Simulation summary

W5B2C4 (10-12) [No. 194] / r2SCAN meta-GGA / E_surf: 3.94 J m-2
Ag2Sn2Te3 [P21/c], (021) surface / r2SCAN+rVV10 / E_surf: 0.37 J m-2
Pt2TiO6 [P2/m], (100) surface / r2SCAN meta-GGA (remark: may be polar) / E_surf: 0.60 J m-2
hexagonal tantalum disilicide (10-11) / r2SCAN+rVV10 / E_surf: 2.26 J m-2
orthorhombic-I zirconium dioxide (011) [No. 61] / r2SCAN meta-GGA / E_surf: 1.39 J m-2; vs expt.: ZrO2 (monoclinic, P21/c): mean surface energy = 1.9 J/m² (surface enthalpy, derived from experimental data)
CdTe3 [Im-3m], (310) surface / r2SCAN+rVV10 / E_surf: 0.39 J m-2
Ta4O (tantalum oxide) [No. 139], (114)-oriented surface / DFT (PBEsol) / E_surf: 2.25 J m-2
Ti [R-3m], (10-17) surface / r2SCAN+D4 / E_surf: 2.04 J m-2; vs expt.: Ti (phase not stated): mean surface energy = 1.7 J/m² (high temperature, printed temperature unit doubtful)
GaSi4As (21-30) [No. 186] / r2SCAN+rVV10 / E_surf: 1.46 J m-2
Cs3CuZnTe2I2 [I-4m2], (112) surface / r2SCAN meta-GGA / E_surf: 0.17 J m-2
ScPtAl [Cmcm], (011) surface / r2SCAN+rVV10 / E_surf: 1.79 J m-2
Fe3Co2Ir3 [R-3m], (10-11) surface / r2SCAN meta-GGA / E_surf: 2.37 J m-2
YNb3O6 (yttrium niobium oxide) [No. 182], (11-22)-oriented surface / r2SCAN meta-GGA (remark: may be polar) / E_surf: 1.93 J m-2
Sc3Os2IrGe2B (100) [No. 38] / r2SCAN meta-GGA / E_surf: 2.18 J m-2
ZnAlON [Pna21], (210) surface / r2SCAN meta-GGA / E_surf: 1.57 J m-2
Ru3IrSb9Te3 (11-20) [No. 146] / r2SCAN meta-GGA / E_surf: 0.93 J m-2